Calculations on the Hᵢ–N_O pair in baddeleyite (zirconia) (charge -1, spin 1/2, on the O site with 3 Zr at a mean 2.09 Å, about C1 symmetry, nucleus: Zr with 7 O at 2.05 to 2.30 Å, 5.77 Å from the atom with the most spin) with r2SCAN on HSE06 geometries (remark: not checked against measurements; this charge is never the stable one) yield a ⁹¹Zr quadrupole coupling constant C_Q of -24.5 MHz.